DFT results

PBEsol predicts that the (001) surface of LiF (Fm-3m) (10.0 Å film) has a conduction band minimum below the vacuum level of 0.72 eV. When LiF (Fm-3m) is measured, the electron affinity is 1 eV (nanostructure, 15 nm nanocrystalline film on Si(001), not epitaxial, (e). LDA gives a (110)-oriented HfSiO4 surface (No. 216) (5.8 Å thick film) a conduction band minimum below the vacuum level of 4.70 eV. HSE06@PBE predicts that a (100)-oriented slab of Mg3H2Cl4 (~7 Å thick, indexed on the ordered crystal's axes, outermost Cl replaced by F) has a conduction band minimum below the vacuum level of 1.63 eV. PBE gives a (100)-oriented HInO2 surface (No. 31) (8.3 Å thick film) a conduction band minimum below the vacuum level of 4.85 eV. PBEsol gives a (11-20)-oriented surface of gallium aluminum arsenide (Ga2Al3As5) (No. 8) (6.0 Å thick film) a conduction band minimum below the vacuum level of 5.04 eV. PBEsol gives a free-standing 2D crystal of hafnium platinum sulfide (HfPtS4) (No. 10) (2-layer stack) a conduction band minimum below the vacuum level of 5.25 eV. PBE predicts that the (11-20) surface of ScTiCN (R3m) (6.2 Å film) has a conduction band minimum below the vacuum level of 3.40 eV. LDA predicts that a free-standing 2D crystal of WSSe (No. 164) (3-layer stack) (remark: doubtful) has a conduction band minimum below the vacuum level of 4.55 eV. HSE06@PBE predicts that a free-standing 2D crystal of Si2GeP3 (remark: doubtful: the result may have an error that comes from the set-up or the analysis) has a conduction band minimum below the vacuum level of 3.69 eV. LAK gives a (111)-oriented Cs2GeCl6 surface (No. 225) (5.7 Å thick film) a conduction band minimum below the vacuum level of 3.80 eV. PBE+D3(BJ) predicts that a free-standing 2D crystal of indium gallium selenide (In3GaSe4) (No. 6) (thickness 1 layer) (remark: doubtful) has a conduction band minimum below the vacuum level of 4.37 eV. vdW-DF predicts that a (11-20)-oriented slab of gallium aluminum phosphide (GaAlP2) (thickness ≈ 8 Å, indexed as {110} in the underlying cubic cell, As substituted for the outermost P) has a conduction band minimum below the vacuum level of 4.05 eV. PBEsol predicts that a (010)-oriented surface of titanium oxide (TiO2) (No. 62) (7.5 Å thick film) has a conduction band minimum below the vacuum level of 4.40 eV. In experiments on TiO2 (phase not stated), the electron affinity is 4.1 eV (from conduction band minimum versus vacuum). PBEsol gives a free-standing 2D crystal of 2H-WTe2 (No. 194) (4-layer stack) a conduction band minimum below the vacuum level of 3.80 eV. PBE predicts that a (11-20)-oriented rhombohedral Bi surface (No. 166) (6.9 Å thick film) has a conduction band minimum below the vacuum level of 4.27 eV. revPBE+D3(BJ) predicts that a (10-11)-oriented surface of gallium aluminum oxide (GaAlO3) (No. 148) (16.1 Å thick film) has a conduction band minimum below the vacuum level of 4.03 eV. r2SCAN predicts that the (010) surface of HfTiO4 (P2/c) (11.2 Å film) has a conduction band minimum below the vacuum level of 4.42 eV. HSE06 gives a sheet of Zr8S12TeSe3 a conduction band minimum below the vacuum level of 5.03 eV. r2SCAN predicts that a (11-20)-oriented surface of cadmium zinc sulfide (CdZn4S5) (No. 160) (7.7 Å thick film) has a conduction band minimum below the vacuum level of 3.57 eV. HSE06@PBE predicts that the (001) surface of epsilon-Bi2O3 (Pccn) (5.6 Å film) has a conduction band minimum below the vacuum level of 4.69 eV. r2SCAN+rVV10 gives a free-standing 2D crystal of aluminum gallium nitride (AlGa2N3) (No. 42) (3-layer stack) a conduction band minimum below the vacuum level of 3.21 eV. PBEsol predicts that the (11-20) surface of Mg5S4Te (R-3m) (7.5 Å film) has a conduction band minimum below the vacuum level of 3.59 eV. PBEsol gives a (11-20)-oriented BP surface (No. 166) (8.1 Å thick film) a conduction band minimum below the vacuum level of 5.10 eV. HSE03 gives the (010) surface of In3PSb2 (Imm2) (13.4 Å film) a conduction band minimum below the vacuum level of 3.93 eV. B3LYP gives a free-standing 2D crystal of WSeTe (No. 160) (thickness 1 layer) (remark: doubtful) a conduction band minimum below the vacuum level of 2.64 eV. r2SCAN+rVV10 predicts that a sheet of SnGeSe4 (P2/m) (1 layer) has a conduction band minimum below the vacuum level of 5.61 eV. r2SCAN predicts that a (001)-oriented rocksalt RbF surface (No. 225) (17.2 Å thick film) has a conduction band minimum below the vacuum level of 0.34 eV. r2SCAN predicts that a (010)-oriented monoclinic Li2ZrO3 surface (No. 15) (13.6 Å thick film) has a conduction band minimum below the vacuum level of 2.24 eV. PBE predicts that a (11-20)-oriented surface of indium gallium aluminum antimonide (InGaAl2Sb4) (No. 160) (8.8 Å thick film) has a conduction band minimum below the vacuum level of 4.00 eV. HSE06 gives a (11-20)-oriented AgGaNBr surface (No. 160) (10.0 Å thick film) a conduction band minimum below the vacuum level of 5.37 eV. LDA gives a free-standing 2D crystal of Ge2BiSb3Te8 (No. 6) (thickness 1 layer) (remark: doubtful) a conduction band minimum below the vacuum level of 4.53 eV. PBEsol+D3 gives the (110) surface of AlSb (F-43m) (13.2 Å film) a conduction band minimum below the vacuum level of 4.04 eV. As measured, it has an electron affinity of 3.65 eV (single crystal, (110) face, photoelectric threshold minus gap).